{"formula": "CH3CH2I on Ru(0001) with 1.3 dmpd nm⁻² preadsorbed", "case": "1.59 nm² cell, dmpd: 2,4-dimethylpentadienyl", "xc": "r2SCAN+rVV10//rev-vdW-DF2", "remark": "the same calculation in rev-vdW-DF2 missed its lab check on clean surfaces", "E_ad (negative = bound) [eV]": -1.46}
{"formula": "Al(CH3)Cl2/Rh(100) adsorption system", "xc": "r2SCAN+rVV10//rev-vdW-DF2", "remark": "the same calculation in rev-vdW-DF2 missed its lab check; some starts fell apart, so it may be short-lived", "E_ad (negative = bound) [eV]": -2.74, "ΔE_f [Al(s), CH4(g), HCl(g), H2(g) reference] [eV]": -4.28}
{"formula": "SiH3(NMe2) adsorbed on bare Si(111), with adatoms and rest atoms (2×2)", "case": "undissociated, 0.65 molecules/nm²", "xc": "RPBE-D3//r2SCAN+rVV10", "remark": "the same calculation in r2SCAN+rVV10 missed its lab check; at best metastable, as a reacted form is lower in r2SCAN+rVV10", "energy of adsorption, negative when adsorption is favorable [eV]": -0.93}